First-principles data

r²SCAN gives Sc3RhGa5 in Amm2, orthorhombic an average QTAIM charge of Sc of 1.50 e, an average QTAIM charge of Rh of -1.23 e and an average QTAIM charge of Ga of -0.65 e.

r²SCAN+U predicts that CaNi2PaO6 in P21, monoclinic has an average QTAIM charge of Ca of 1.59 e, an average QTAIM charge of Ni of 1.33 e, an average QTAIM charge of Pa of 2.98 e and an average QTAIM charge of O of -1.20 e.

r²SCAN predicts that YGa2Ge in P4/mmm, tetragonal has an average QTAIM charge of Y of 1.54 e, an average QTAIM charge of Ga of -0.36 e and an average QTAIM charge of Ge of -0.82 e.

r²SCAN predicts that SrMg2CoGa in P4/mmm, tetragonal has an average QTAIM charge of Sr of 1.24 e, an average QTAIM charge of Mg of 1.20 e, an average QTAIM charge of Co of -2.92 e and an average QTAIM charge of Ga of -0.72 e.

r²SCAN predicts that IrP3O9 in Cc, monoclinic has an average QTAIM charge of Ir of 1.70 e, an average QTAIM charge of P of 3.90 e and an average QTAIM charge of O of -1.49 e.

r²SCAN predicts that Y2MgInC in P4/mmm, tetragonal has an average QTAIM charge of Y of 1.63 e, an average QTAIM charge of Mg of 1.53 e, an average QTAIM charge of In of -2.17 e and an average QTAIM charge of C of -2.61 e.

r²SCAN predicts that Nb3Au2 in I4/mmm has an average QTAIM charge of Nb of 0.63 e and an average QTAIM charge of Au of -0.95 e.

r²SCAN+U+rVV10 gives Fe3(O2)4(PO4)2 in P-1, triclinic an average QTAIM charge of Fe of 1.71 e, an average QTAIM charge of P of 3.86 e and an average QTAIM charge of O of -0.80 e.